First-principles data

Compound  Case  Functional  Remark  Result
the reaction Al(CH3)F* → AlF* + CH3* on Mo(111)  -  optB88-vdW//rev-vdW-DF2  this method puts whole depositions too far uphill  ΔEr (each adsorbed species calculated separately) 0.02 eV
reaction Ti(N(CH3)2)3(Cp)* → Ti(N(CH3)2)2(Cp)* + N(CH3)2* on Si-terminated C49-TiSi2(021) (axes a < c < b)  -  r2SCAN+rVV10//rev-vdW-DF2  this method puts whole depositions too far uphill  ΔEr (each adsorbed species calculated separately) -1.71 eV
elementary step CHCHCHCO* + O* → CCHCHCO* + OH* on Ru(0001)  -  r2SCAN+rVV10//rev-vdW-DF2  not checked against measurements  ΔEr (each adsorbed species calculated separately) 0.40 eV
amorphous HfO2 with 6.7 OH per nm²  reaction C5H13O3Si* + H* → C5H14O3Si at a full inhibitor layer of trimethoxy(propyl)silane (bound by Si(nPr)(OMe)3 + H* → SiC5H13O2* + CH4O; 2.5 per nm²), 1.19 nm² cell  r2SCAN+rVV10  this method missed its lab check on layers' densities and losses; one patch of a glass that a learned potential made  ΔEr (products adsorbed on the surface) 1.12 eV; ΔE_rxn (separated products) 2.25 eV; by-product desorption energy 1.13 eV
methylated amorphous SiO2 with 2.8 Si-CH3/nm² and 1.4 OH/nm² (model of SiOCH)  reaction O-H* + SiMe3(OMe) → O-SiMe3* + MeOH (SiMe3(OMe) = methoxytrimethylsilane), 1.45 nm² cell  rev-vdW-DF2//r2SCAN+rVV10  not checked against measurements; one patch of a glass that a learned potential made; the slab may have a lower form  reaction energy from the separated reactants to the adsorbed products -0.81 eV; reaction energy from the separated reactants to the separated products -0.41 eV; by-product desorption energy 0.40 eV
elementary step NH2NH* → NH2* + NH* on the Mo/N termination of β-Mo2N(001)  -  RPBE//rev-vdW-DF2  not checked against measurements  ΔEr (each adsorbed species calculated separately) -1.77 eV
the reaction CHCHCCH* → CHCHCC* + H* on Cu(111)  -  r2SCAN+rVV10//rev-vdW-DF2  not checked against measurements  ΔEr (each adsorbed species calculated separately) 0.27 eV
amorphous Al2O3 surface with an OH density of 7.2 nm⁻²  reaction OH* + AcOH → OAc* + H2O (AcOH = acetic acid), 1.11 nm² cell  rev-vdW-DF2//r2SCAN+rVV10  not checked against measurements; one patch of a glass that a learned potential made; other bonds change too; the slab has a lower form  reaction energy from the separated reactants to the separated products -0.54 eV; by-product desorption energy 0.35 eV
amorphous Si3N4 with 4.3 NH2 and 4.3 NH per nm²  reaction N-H* + TaCl5 → N-TaCl4* + HCl, 1.16 nm² cell  ωB97M-V//r2SCAN+rVV10  not checked against measurements; its edge-sharing tetrahedra may be unusually reactive; one patch of a glass that a learned potential made; the slab has a lower form  reaction energy from the separated reactants to the separated products -0.97 eV
elementary step RhH(CO)4* + O* → RhH(CO)3* + CO2* on Rh(111)  -  RPBE//rev-vdW-DF2  this method puts whole depositions too far uphill; a bond is so stretched that an adsorbate may be little more than its pieces  ΔEr (each adsorbed species calculated separately) -0.70 eV